adsorbate-free Ru(0001), C atom (bonded to 3 H and C; one of 2 alike) of intact adsorbed SiMe3(NEt2), surface coverage 0.99 nm⁻²
functional: r2SCAN ΔSCF on r2SCAN+rVV10 geometries
remark: its lab check passed, but had no case like this; the hole is probably overscreened in this small cell; a charge-transfer final state, so the main line may lie higher
C 1s BE (vs. E_F, one-point calibration to experiment): 285.40 eV

the reaction RhCl(CO)2* + Si* → Rh(CO)2* + SiCl* on Si-terminated MnP-type RhSi(011) (axes b < a < c)
functional: rev-vdW-DF2
remark: this method puts whole depositions too far uphill
reaction energy E_rxn, non-interacting separate adsorbates: -0.29 eV

NbOsTe4 [Pmn21], r2SCAN structure, axes a < b < c
functional: r2SCAN+SOC + Boltzmann transport with a constant relaxation time
remark: the same calculation in r2SCAN missed its lab check on Hall coefficients for a constant mean free path; without dispersion, so weakly bound layers or chains may lie too far apart; so anisotropic that a polycrystal's value can lie far from the mean
ordinary R_H at 295 K (H ∥ a, low-field limit, negative if electron-like): 15.4 ×10⁻¹⁰ m³/C
normal Hall coefficient at 295 K (low field along b, negative for n-type conduction): 21.5 ×10⁻¹⁰ m³/C
ordinary weak-field Hall coefficient at 295 K with the field along the c axis (negative for electron-like carriers): 7.31 ×10⁻¹⁰ m³/C
orientation-averaged normal Hall coefficient at 295 K (low field, negative for n-type conduction): 14.7 ×10⁻¹⁰ m³/C

Cl/Ag(100) with 6.0 Cl atoms nm⁻² adsorbed on the originally clean surface, reaction Cl(g) → Cl(surface), 1.33 nm^2 surface supercell
functional: rev-vdW-DF2//r2SCAN+rVV10
remark: r2SCAN+rVV10 missed its lab check
mean differential reaction energy over the range from zero to this coverage: -3.18 eV